Calculated properties

Compound & Space group & System & Method & Electronic density of states near the Fermi level (within about 0.4 eV) [states/eV per atom] \\
\hline
Zr$_6$RuBi$_2$ & P31m, trigonal & neutral Ru$_\text{Bi}$, 27-atom simulation cell & DFT-r2SCAN & 0.917 \\